Calculated properties

Task: estimate the GGA-PBEsol result for the band of the O-H stretch of hydrogen-bonded OH bonded to Hf (one mode per cell) at the reacting site before the step O-Hf(C5H5)(OH)2* + H2O → O-Hf(OH)3* + CpH (earlier: HfCp(NMe2)3 binds at O-H and loses NMe2 as HNMe2, then H2O replaces the grafted group's NMe2 with OH, releasing HNMe2 (twice)) on α-cristobalite SiO2(101) with 4.9 single silanols per nm² (1.6 nm² cell).
Answer: mean bond distance of the stretching bonds 0.987 Å

Task: estimate the GGA-PBEsol result for the band of the Al-O stretch of OH bonded to Al and In (mixed with the Al-O stretch of O bonded to Al and two Zn; one mode per cell) at the reacting site after the step O-H* + O-AlCl2* → (O)2AlCl* + HCl (earlier: AlCl3 monomer binds at O-H and loses Cl as HCl) on amorphous InGaZnO$_4$ with 6.9 OH/nm² (1.2 nm² per periodic cell) (remark: one small patch, and a learned potential made the glass; other bonds also changed, which the equation doesn't show; the product may have lower forms).
Answer: mean bond distance of the stretching bonds 1.775 Å

Task: estimate the rev-vdW-DF2 result for the band of the symmetric B-H stretch of BH2 bonded to Si (one mode per cell) at the reacting site after the step BH3(g) → BH2* + H* (at two neighbouring top atoms (bare Si and bare Si)) on otherwise H-terminated Si(111) (1.2 nm² per periodic cell) (remark: the product may have lower forms).
Answer: mean bond distance of the stretching bonds 1.202 Å

Q: What does rev-vdW-DF2 give for the band of the C-O stretch of CO bonded to Ru (the higher in wavenumber of 2 such; one mode per cell) at the reacting site after the step Ru(chd)(CO)3 → Ru(chd)(CO)2* + CO (chd = 1,3-cyclohexadiene) on β-Si3N4(0001) with 6.0 NH2 and 6.0 NH per nm² (1.5 nm² cell) (remark: the product may have lower forms)?
A: The mean bond distance of the stretching bonds is 1.169 Å.

Task: estimate the GGA-PBEsol result for the band of the O-H stretch of hydrogen-bonded OH bonded to two Hf (one mode per cell) at the reacting site before the step O-H* + O-Hf(OH)3* → (O)2Hf(OH)2* + H2O (earlier: HfCl4 binds at O-H and loses Cl as HCl, then H2O replaces the grafted group's Cl with OH, releasing HCl (three times)) on HfO$_2$($\bar{1}$11) (monoclinic, hydroxylated, terminal OH 2.3/nm², bridging OH 2.3/nm²) (1.3 nm² per periodic cell).
Answer: mean bond distance of the stretching bonds 1.036 Å

Q: What does GGA-PBEsol give for the band of the symmetric B-Cl stretch of Cl bonded to B and Ru (mixed with the Ru-B stretch of B bonded to two Cl and three Ru; one mode per cell) at the reacting site after the step BCl3 → BCl2* + Cl* on Ru(0001) with no preadsorbed species (1.0 nm² per periodic cell) (remark: the product may have lower forms)?
A: The mean bond distance of the stretching bonds is 1.876 Å.

Q: What does rev-vdW-DF2 give for the band of the O-H stretch of OH bonded to Ge (one mode per cell) at the reacting site after the step O-H* + HfCl4 → O-HfCl3* + HCl on Ge(100)-2×1 saturated with one OH and one H per dimer (OH groups aligned on one side of the row) (1.3 nm² per periodic cell) (remark: the product may have lower forms)?
A: The mean bond distance of the stretching bonds is 0.975 Å.